{"formula": "bismuth oxytelluride", "sg": "I4/mmm", "xc": "MACE-MPA-0 (machine-learned potential)", "elastic tensor component C44 [GPa]": 24.75}
{"formula": "B4AlNP4", "sg": "R3m", "xc": "PET-OMat-S (machine-learned potential)", "elastic tensor component C44 [GPa]": 113.8, "Hill-averaged Poisson ratio": 0.161, "longitudinal sound velocity vl (polycrystalline) [km s⁻¹]": 10.66, "vt (polycrystal) [km s⁻¹]": 6.775, "Debye temperature ΘD from the average sound velocity [K]": 976.6}
{"formula": "Cu2GaAlO4", "sg": "P-3m1", "xc": "SevenNet-0+D3(BJ) (machine-learned potential)", "elastic tensor component C44 [GPa]": 21.58}
{"formula": "HfZrVN3", "sg": "P3m1", "xc": "PET-MAD-S 1.6 (machine-learned potential)", "elastic tensor component C44 [GPa]": 179.1, "Hill-averaged Poisson ratio": 0.252, "longitudinal sound velocity vl (polycrystalline) [km s⁻¹]": 6.707, "vt (polycrystal) [km s⁻¹]": 3.863, "Debye temperature ΘD from the average sound velocity [K]": 577.1}
{"formula": "InVCGe", "sg": "R3m", "xc": "PET-OMat-S (machine-learned potential)", "elastic tensor component C44 [GPa]": 12.25, "Hill-averaged Poisson ratio": 0.439, "longitudinal sound velocity vl (polycrystalline) [km s⁻¹]": 3.936, "vt (polycrystal) [km s⁻¹]": 1.298, "Debye temperature ΘD from the average sound velocity [K]": 163.4}
{"formula": "RhPtCu6", "sg": "P-6m2", "xc": "SevenNet-l3i5 (machine-learned potential)", "elastic tensor component C44 [GPa]": 38.54}
{"formula": "ErNbInC", "sg": "P63mc", "xc": "SevenNet-0 (machine-learned potential)", "elastic tensor component C44 [GPa]": 32.53}
{"formula": "Li4CaN2", "sg": "I41/amd", "xc": "MACE-MPA-0 (machine-learned potential)", "elastic tensor component C44 [GPa]": 27.14, "Hill-averaged Poisson ratio": 0.255, "longitudinal sound velocity vl (polycrystalline) [km s⁻¹]": 7.809, "vt (polycrystal) [km s⁻¹]": 4.478, "Debye temperature ΘD from the average sound velocity [K]": 632.7}